Simulation summary

BaSc(BO3)2 (C2/c) by r2SCAN → minimum boron–oxygen bond distance d_min 1.36 angstrom, minimum scandium–oxygen bond distance d_min 2.07 angstrom, minimum barium–oxygen bond distance d_min 2.64 angstrom
CaAg2GeF8 (P2/m) by r2SCAN → mean Bader basin volume V_Bader of Ag 20.5 Å³, mean Bader basin volume V_Bader of Ca 12.7 Å³, mean Bader basin volume V_Bader of Ge 5.5 Å³, mean Bader basin volume V_Bader of F 14.4 Å³
Na2LiBe2H7 (P-421m) by r2SCAN → bulk modulus K 28 GPa
Sc5AgGa4 (P4/mmm) by r2SCAN → minimum scandium–gallium bond distance d_min 2.88 angstrom, minimum scandium–silver bond distance d_min 2.95 angstrom
CsLaCo2Br8 (R-3) by r2SCAN+U+rVV10 → occupied Co 3d band center relative to the valence band maximum -3.45 eV, per-atom electron population of the occupied Br(4p) states 5.5, occupied Br 4p band center relative to the valence band maximum -1.85 eV
Sc2Ru3Al (P6_3/mmc) by r2SCAN → N(E_F) 0.65 per eV per atom
TaVGeC (P-6m2) by r2SCAN → average QTAIM charge of Ta 1.47 e, average QTAIM charge of V 1.28 e, average QTAIM charge of Ge -0.86 e, average QTAIM charge of C -1.89 e
Sr2Pt3CuZn4 (P-4m2) by r2SCAN → plasma frequency 4.18 eV, Fermi-surface rms average of v_F 6.09 ×10⁵ m/s, product of electrical resistivity ρ and carrier mean free path λ 18.8 ×10⁻¹⁶ Ω m², minimum plasma energy ħω_p 3.47 eV, ħω_p (max) 4.50 eV, product of resistivity and electron mean free path along the most favourable axis 16.3 ×10⁻¹⁶ Ω m²
K2TlInTe4 (I-42m) by r2SCAN+rVV10 → atomic volume 34.1 Å^3/atom
ThNiSn (F-43m) by r2SCAN → per-atom electron population of the occupied Sn(5s) states 1.3, occupied Sn 5s band center relative to the valence band maximum -7.20 eV, per-atom electron population of the occupied Sn(5p) states 2.9, occupied Sn 5p band center relative to the valence band maximum -1.97 eV
Zr2GaC (R3m) by r2SCAN → atomic volume 17.0 Å^3/atom
CaPtZn2Si (Imm2) by r2SCAN → mean Bader basin volume V_Bader of Ca 13.6 Å³, mean Bader basin volume V_Bader of Pt 25.6 Å³, mean Bader basin volume V_Bader of Zn 16.1 Å³, mean Bader basin volume V_Bader of Si 17.6 Å³